First-principles data

- Ba4TiP4 (space group P-43n): r2SCAN+rVV10 pressure derivative of the band gap -30.3 meV/GPa, computed band-gap deformation potential dE_g/d ln V 1.38 eV, computed change in the smallest direct energy gap per unit volumetric strain 1.38 eV, bulk modulus (K) 45.4 GPa
- Er3CoGaS7 (space group P63): DFT-r2SCAN (remark: 4f levels left out; 4f moments left out) pressure derivative of the band gap -63.0 meV/GPa, computed band-gap deformation potential dE_g/d ln V 4.26 eV, computed change in the smallest direct energy gap per unit volumetric strain 4.26 eV, d ln μ/d ln V of the magnetic moment μ -0.04, bulk modulus (K) 67.7 GPa
- TiTaMoO6 (space group P-31c): r2SCAN+U pressure derivative of the band gap -11.8 meV/GPa, computed band-gap deformation potential dE_g/d ln V 2.18 eV, computed change in the smallest direct energy gap per unit volumetric strain 1.76 eV, d ln μ/d ln V of the magnetic moment μ 0.26, bulk modulus (K) 185 GPa
- cubic perovskite RbPbCl3: r2SCAN+rVV10 pressure derivative of the band gap -180 meV/GPa, computed band-gap deformation potential dE_g/d ln V 4.70 eV, computed change in the smallest direct energy gap per unit volumetric strain 4.70 eV, bulk modulus (K) 26.1 GPa